DFT results

According to PBEsol+DMFT, Mn2Fe5Ni in Imm2 has a largest paramagnetic-state d-shell local moment at long times of 0.938 μB, a maximum instantaneous local moment of a d shell of 2.037 μB and a quasiparticle mass renormalisation of 1.740.